First-principles data

Crystal & Space group & Method & Mean interatomic distance between gallium and its 11 nearest neighbouring atoms [Å] & Mean interatomic distance between zinc and its 11 nearest neighbouring atoms [Å] \\
\hline
monoclinic MnZn11Ga & Cm, monoclinic & r2SCAN & 2.842 & 2.753 \\